Relaxed structures from a DFT study of the gas-phase oxidative addition WCp2 + N2H4 → W(NH2)2Cp2

They can include metastable forms and fragments. Learned potentials proposed many of the starting structures.

A free molecule (10 C, 14 H, 2 N and 1 W atoms, singlet), relaxed in ωB97X-D3(BJ):
27
pbc="F F F"
W 0.098 0.035 -0.063
C -0.232 0.922 2.043
H -0.853 1.791 2.25
C 1.184 0.915 1.9
H 1.809 1.797 1.792
C 1.621 -0.405 1.725
H 2.644 -0.699 1.509
C 0.493 -1.285 1.771
H 0.522 -2.372 1.758
C -0.648 -0.452 2.021
H -1.646 -0.811 2.246
C -2.08 -0.547 -0.287
H -2.735 -0.796 0.541
C -1.929 0.761 -0.857
H -2.427 1.675 -0.543
C -1.134 0.587 -2.034
H -0.79 1.384 -2.688
C -0.78 -0.762 -2.158
H -0.084 -1.158 -2.892
C -1.318 -1.489 -1.058
H -1.262 -2.565 -0.909
N 1.742 -0.716 -1.064
H 2.036 -1.66 -0.853
H 2.557 -0.117 -1.085
N 1.066 1.738 -0.72
H 1.614 1.635 -1.565
H 0.533 2.595 -0.78

The reactants' complex (10 C, 14 H, 2 N and 1 W atoms, triplet), relaxed in ωB97X-D3(BJ):
27
pbc="F F F"
W -0.631 0.109 0.388
C 1.315 -0.209 1.643
H 2.223 -0.673 1.259
C 0.986 1.182 1.558
H 1.629 1.966 1.161
C -0.298 1.367 2.191
H -0.793 2.32 2.371
C -0.744 0.076 2.654
H -1.657 -0.127 3.211
C 0.259 -0.882 2.312
H 0.215 -1.952 2.515
C -0.822 -0.503 -1.857
H -0.04 -1.003 -2.429
C -0.972 0.913 -1.696
H -0.363 1.679 -2.174
C -2.14 1.139 -0.879
H -2.58 2.106 -0.64
C -2.688 -0.151 -0.54
H -3.593 -0.334 0.038
C -1.871 -1.149 -1.151
H -2.013 -2.227 -1.073
N 2.637 0.088 -1.653
H 2.339 0.342 -2.587
H 1.987 0.526 -1.004
N 2.565 -1.337 -1.553
H 3.342 -1.644 -0.98
H 1.707 -1.62 -1.086
